First-principles data

[HSE06 hybrid DFT] SrHfP2(11-20) in R3m, 7.6 Å film: computed smallest direct gap = 0.983 eV
[r2SCAN meta-GGA] CdHg3S2Te2 in R3m, As substituting for S (site 2 of 2), 25% As: lattice constant a = 4.402 Å, lattice constant c = 44.07 Å, mean distance from the doped site to its 4 nearest neighbours = 2.615 Å, change in volume per atom = 0.928 %
[HSE06 hybrid DFT] YbRu2Ge2(100) in I4/mmm, 6.3 Å film (remark: doubtful): density of states within about 0.2 eV of the Fermi level = 0.433 states/eV per atom
[SG4] Hf2Co3Al in P63/mmc, (10-10) surface, 13.0 Å film (remark: doubtful: it includes the strain energy of another functional's geometry): surface energy = 2.78 J/m2
[DFT (PBEsol)] Ga2Al5P7 in Imm2: lattice constant a = 3.865 Å, lattice constant b = 27.04 Å, lattice constant c = 5.459 Å
[DFT (PBEsol)] CaFeSbO5 in C2/c, Fe-site Mn, 1 in 4: net spin moment of the cell = 1 μB, largest spin moment on one atom = 3.631 μB
[PET-OMAD-S (machine-learned potential)] Cs2PdTe2 in Pbam, Pd-site Au, 1 in 8: substitution energy = 0.55 eV
[HSE06 hybrid DFT] CuBSSe(010) in Cc, 7.2 Å film: mean distance to the nearest neighbour = 2.039 Å, distance between the film's outermost nuclei = 6.615 Å, shortest distance between two atoms = 1.877 Å
[DFT-LDA] SrCoRuGe2 in I-4m2: density of states within about 0.4 eV of the Fermi level = 0.535 states/eV per atom
[HSE06 hybrid DFT] CsBH4(001) in F-43m, 14.4 Å film: computed band gap = 6.67 eV
[MACE-MPA-0 (machine-learned potential)] CsLiTlBi in R3m, Bi-site Sn, 1 in 8: substitution energy = 0.67 eV
[HSE06 hybrid DFT] Hf3C2Si in P6_3/mmc, Hf-site Nb (3-fold site), 1 in 18 (remark: doubtful: it includes the strain energy of another functional's geometry): substitution energy = 0.55 eV